## HgK2GeSe4 in I-42m, (100) surface plane, 15.9 Å film
DFT-r2SCAN results
calculated smallest direct gap: 1.990 eV